Computed values

trigonal ZrLi2N2 [P-3m1] by r²SCAN+rVV10 => cell volume per atom 10.0 Å3/atom
Nb2SiAs [P63/mmc] by r2SCAN meta-GGA => cell volume per atom 17.5 Å3/atom